First-principles data

When tetrakis(dimethylamido)hafnium adsorbed on a full inhibitor layer of ethanethiol (bound by EtSH + OH* → C2H5S* + H2O; 3.3 per nm²) on a-HfO₂ with a surface OH coverage of 6.7 per nm² (1.19 nm² cell) is calculated with r²SCAN+rVV10 (remark: not checked against measurements; one patch of a glass that a learned potential made), the molecular E_ads, negative for exothermic adsorption is -0.87 eV.
We ran rev-vdW-DF2//r²SCAN+rVV10 on 3-hexyne adsorbed on amorphous Si₃N₄, surface groups: 4.3 NH₂/nm² + 4.3 NH/nm² (1.16 nm² cell) (remark: not checked against measurements; one patch of a glass that a learned potential made; the slab has a lower form) and found that its molecular E_ads, negative for exothermic adsorption is -0.69 eV.
We ran HSE06-D3(BJ)//r²SCAN+rVV10 on SiCl4 adsorbed on dried amorphous SiO2, with strained, exposed Si and 1.4 free OH per nm² (1.45 nm² cell) (remark: not checked against measurements; one patch of a glass that a learned potential made; the slab has a lower form) and found that its molecular E_ads, negative for exothermic adsorption is -0.71 eV.
We ran rev-vdW-DF2//r²SCAN+rVV10 on MoOCl4 adsorbed on a full inhibitor layer of ethanol (bound by EtOH → C2H5O* + ½ H2; 5.9 per nm²) on clean Mo(110) (1.54 nm² cell) (remark: not checked against measurements; the adsorbed precursor is ionized, so this holds only at about one per cell) and found that its molecular E_ads, negative for exothermic adsorption is -2.41 eV.